DFT results

formula & system & theory & remark & activation barrier [eV] \\
\hline
amorphous HfO2 with 6.7 OH per nm² & reaction C3H3N2* + H* → imidazole at a full inhibitor layer of imidazole (bound by imidazole + OH* → C3H3N2* + H2O; 3.3 per nm²), 1.19 nm² cell & HSE06-D3(BJ)//r2SCAN+rVV10 & r2SCAN+rVV10 missed its lab check on layers' densities and losses; one patch of a glass that a learned potential made & 0.19 \\